{"formula": "half-Heusler SnNiTh", "xc": "Boltzmann equation in r2SCAN", "share of the lattice thermal conductivity that is tunnelling between modes at 300 K by the Boltzmann equation in r2SCAN [%]": 1.76, "ratio of the best direction's lattice thermal conductivity to the worst's at 300 K by the Boltzmann equation in r2SCAN": 1.00, "lattice thermal conductivity in its worst direction at 300 K by the Boltzmann equation in r2SCAN [W/(m K)]": 6.58, "mean width of the phonons, as a share of their frequency, at 300 K by the Boltzmann equation in r2SCAN [%]": 1.20, "mean lattice thermal conductivity in r2SCAN at 300 K [W/(m K)]": 6.6}
{"formula": "La2InTe", "sg": "Cmcm", "xc": "r2SCAN+rVV10", "shear modulus [GPa]": 28, "Young's modulus [GPa]": 72}
{"formula": "SmNiSb2", "sg": "P4/nmm", "case": "(101) surface, no spin", "xc": "r2SCAN", "surface energy [J/m²]": 0.81}
{"formula": "MoSn₂O₆", "sg": "P4₂/mnm", "xc": "Boltzmann equation in r2SCAN", "remark": "without scattering by spins", "ratio of the best direction's lattice thermal conductivity to the worst's at 300 K by the Boltzmann equation in r2SCAN": 1.10, "lattice thermal conductivity in its worst direction at 300 K by the Boltzmann equation in r2SCAN [W/(m K)]": 15.15, "mean lattice thermal conductivity at 300 K by the Boltzmann equation in r2SCAN [W/(m K)]": 16.13}
{"formula": "GaPSe₂S₂(20-1) surface", "sg": "C2", "xc": "r2SCAN", "surface energy [J/m²]": 0.37}
{"formula": "Au₅Ca₄Ge₃", "sg": "Pm", "xc": "r2SCAN", "width of the hyperbolic range of photon energy [eV]": 0.00, "chroma C*": 2, "lightness L*": 74, "redness a*": 0.00, "yellowness b*": -2, "least plasma energy over polarisations [eV]": 2.17}
{"formula": "Al₂₂Mg₇O₄₀", "sg": "Cm", "xc": "r2SCAN0", "calculated band gap [eV]": 7.05}
{"formula": "Bi₂ZnSr", "sg": "I4/mmm", "xc": "G₀W₀@r2SCAN", "narrowing of the bands at the Fermi level by G0W0 from r2SCAN [%]": -5, "occupied bandwidth by G0W0 from r2SCAN [eV]": 5.40, "quasiparticle weight Z at the Fermi level by G0W0 from r2SCAN": 0.715}
{"formula": "Cu2HgGeTeS3", "sg": "Cm", "case": "(110) surface", "xc": "r2SCAN", "surface energy [J/m²]": 0.34}
{"formula": "Fe₆SiB₂(101) surface", "sg": "Immm", "xc": "r2SCAN", "surface energy [J/m²]": 2.43}
{"formula": "Sn₂Zr₆O", "sg": "P4/mnc", "xc": "PBEsol", "net moment [μB per atom]": 0.00}
{"formula": "BiYSe₃", "sg": "R3m", "xc": "r2SCAN+rVV10", "energy of formation [eV per atom]": -1.28}
{"formula": "Ba₃Sb₂O", "sg": "Pbam", "xc": "r2SCAN", "bulk modulus [GPa]": 33}
{"formula": "LiCu2AsS4", "sg": "I-42m", "case": "temperature: 300", "xc": "HSE06", "lattice thermal conductivity in its best direction at 300 K by the Boltzmann equation in HSE06 [W/(m K)]": 5.22, "mean lattice thermal conductivity with one isotope of each element at 300 K by the Boltzmann equation in HSE06 [W/(m K)]": 4.55, "share of the heat-carrying phonons' scattering that is by four-phonon collisions at 300 K by the Boltzmann equation in HSE06 [%]": 16.1, "free path beyond which half of the heat is carried at 300 K by the Boltzmann equation in HSE06 [nm]": 108.3, "lattice thermal conductivity along a at 300 K by the Boltzmann equation in HSE06 [W/(m K)]": 4.19, "lattice thermal conductivity along b at 300 K by the Boltzmann equation in HSE06 [W/(m K)]": 4.19}
{"formula": "HfScSi₂", "sg": "Amm2", "xc": "r2SCAN", "volume [Å³ per atom]": 17.4}
{"formula": "Cu₂PtMg₃", "sg": "P-3m1", "xc": "r2SCAN", "energy of formation [eV per atom]": -0.37}